Simulation summary

compound	system	theory	remark	E° vs SHE [V]
the aqueous half-reaction [As(C6H4O2)(OH)4]⁻ + 2 H⁺ + 2 e⁻ ⇌ [AsO(C6H4O2)]⁻ + 3 H2O	ligand, in any protonation state: catecholate	ωB97M-V/C-PCM//B3LYP-D4 with no outer waters	the same calculation in ωB97M-V/SMD missed its lab check	0.40
single-electron reduction of the [TiF2(OH)3(H2O)]⁻ monoanion to the [TiF2(OH)3(H2O)]²⁻ dianion in aqueous solution	-	PBE0-D3(BJ)/SMD//B3LYP-D4 with no outer waters and a literature proton hydration energy	the same calculation in ωB97M-V/SMD missed its lab check; the method's mean absolute error on like measurements is 0.38 V	-1.73
the aqueous half-reaction [CeF2(H2O)7]²⁺ + e⁻ ⇌ [CeF2(H2O)6]⁺ + H2O	-	ωB97M-V/C-PCM//B3LYP-D4 with no outer waters and a literature proton hydration energy	the same calculation in ωB97M-V/SMD missed its lab check	2.11
single-electron reduction of the [WO2F3(OH)]²⁻ anion to [WO2F3(OH)]³⁻ in water	-	r2SCAN-D4/SMD//B3LYP-D4 with no outer waters and a literature proton hydration energy	the same calculation in ωB97M-V/SMD missed its lab check; the method's mean absolute error on like measurements is 0.26 V	-2.44